Simulation summary

N on O's site next to Na on Mg's site in MgO [Fm-3m] (charge 0, spin 1, about C2v symmetry, nucleus: Mg with 5 O at 1.99 to 2.09 Å and 1 N at 2.19 Å, 2.19 Å from the atom with the most spin) was studied in DD-PBE0 on HSE06 geometries, where its e²qQ/h for ²⁵Mg equals 3.18 MHz and its atomic spin population (Voronoi partitioning) equals 0.027 electrons.